Calculated properties

[r2SCAN] W substituting for Al at the (112)[1-10] symmetric tilt grain boundary in θ-CuAl2, 1.21 solute atoms per nm² (remark: may include another fault beside the boundary; a lower structure may exist): shortest W-Al distance = 2.69 Å, shortest W-Cu distance = 2.76 Å, expansion normal to the boundary, relative to the clean one = -0.05 Å